DFT results

Ga(Ge) in tetragonal GeO2 (charge 0, spin 1/2, about Cs symmetry, nucleus: Ge with 6 O at 1.83 to 2.00 Å, 2.0 Å from the atom with the most spin) was studied in HSE06 (remark: the sign means little, as η is near 1), where its germanium-73 quadrupole coupling constant (QCC) equals 18.7 MHz and its asymmetry of the EFG tensor equals 1.

Ge on Al's site next to Si on Al's site in wurtzite AlN (P63mc) (charge +1, spin 1/2, about Cs symmetry, nucleus: Ge with 4 N at 1.93 to 2.24 Å, part of the defect and with the most spin) was studied in DD-PBE0 on HSE06 geometries (remark: this charge is never the stable one), where its germanium-73 quadrupole coupling constant (QCC) equals 18.8 MHz and its net unpaired spin inside the atomic Voronoi polyhedron equals 0.314 electrons.